We ran SevenNet-0 (machine-learned potential) on the neutral point defect V<sub>N</sub> (site 2 of 3) in hexagonal TaNb<sub>4</sub>N<sub>5</sub> (P-6m2) (40-site supercell, all Δμ = 0 relative to the elemental phases) and found that its formation energy is 3.3 eV.